Simulation summary

Q: What does PET-OMat-S (machine-learned potential) give for Al₃Cu₂Y (P6/mmm, no. 191)?
A: The heat of formation is -0.44 eV atom⁻¹.